With DFT (PBEsol), we obtain for the 180° domain wall on (100) in polar orthorhombic (Pca21) HfO2 (with the tetragonal pattern reversed and the polar layers in register, strained across the polar axis by +3% along a and 0% along b) (remark: not checked against measurements) a γ_DW of 317.6 mJ/m², an activation energy for concerted one-step motion of the full wall with oxygen crossing the cation plane of 29.8 mJ/m² and a wall polarization change ΔP, with oxygen crossing the cation layer of 142.2 μC/cm².
With HSE06 on r²SCAN geometries, we obtain for an O atom (neighbours Ga at 1.82 Å (which has 3 O), Ga at 2.04 Å (5 O), In at 2.14 Å (5 O); 3.03 Å from the defect) at an O vacancy (charge +1; the missing O was bonded to 3 Ga; nearest metals Ga at 1.8 Å, Ga at 2.2 Å, Ga at 2.4 Å, Ga at 3.4 Å and Ga at 3.5 Å) in amorphous In-Ga-O with In:Ga = 1:5 (remark: a learned potential made the glass; this form is never the stable one in HSE06) a local s spin magnetization inside the PAW sphere of 0.004 electrons and an atomic p spin population (PAW sphere) of 0.057 electrons.
With DD-RSH-CAM, we obtain for a B-on-O substitution (B_O) in ferroelectric LiTaO3 (space group R3c, #161) a (3+/-) thermodynamic transition level above the valence band edge of 5.43 eV, a (3+/-) thermodynamic transition level below the conduction band edge of 1.19 eV, a (-/3-) thermodynamic transition level above the valence band edge of 5.47 eV and a (-/3-) thermodynamic transition level below the conduction band edge of 1.15 eV.
With harmonic transition-state theory on optB88-vdW//rev-vdW-DF2, we obtain for the reaction AlHCl* → AlH* + Cl* on Al/Ni-terminated NiAl(110) (remark: the same calculation in rev-vdW-DF2 missed its lab check on barriers; the saddle has no imaginary mode on a rigid slab) a log10 of the forward rate coefficient in s⁻¹ at 200 °C of 6.1, a log10 of the forward rate coefficient in s⁻¹ at 300 °C of 7.2, a log10 of the forward rate coefficient in s⁻¹ at 400 °C of 8.0 and a log10 of the reverse rate constant in s⁻¹ at 300 °C, per site at unit coverages of 12.3.
Calculations on a 5-atom Al cluster on Co(0001) (unreacted with the surface) with r²SCAN+rVV10 (remark: this method missed its lab check; a larger cell may hold a lower, longer shape; the program warned about an electronic state) yield an energy of the heaped or upright form less the flat-lying form of 0.76 eV.
Calculations on Ni on Ti's site in rock-salt TiC (space group Fm-3m) with DFT (PBEsol) (remark: not checked against measurements) yield an isotropic elastic dipole (positive for lattice expansion) of -4.8 eV.
With G0W0 from r²SCAN + r²SCAN+rVV10 relaxation energies, we obtain for a F-on-Te substitution (F_Te) in ZnTe (remark: spin-orbit coupling matters here, and is left out; not converged with the cell's size; not checked against measurements) a (+/-) thermodynamic transition level above the valence band edge of 1.51 eV.
Calculations on Mn on an interfacial Si site (coincidence interface, Si-terminated CoSi2(111) / β-Si3N4(0001)) (solute in place of Si, 0.7 Å away from the interface plane, areal density one solute per 0.49 nm², 4:1 cell matching, rotation angle 0°, Si3N4 in-plane strains of -1.2% and -1.2%) with DFT (r2SCAN) (remark: not checked against measurements; an idealized interface, with no sites tried inside the Si3N4) yield a solute segregation energy, referenced to a substitutional site in bulk CoSi2 (negative values favour segregation) of 0.03 eV.